Simulation summary

r²SCAN run on trigonal Nb3VP4 in P3m1 finished: atomic volume = 16 Å3/atom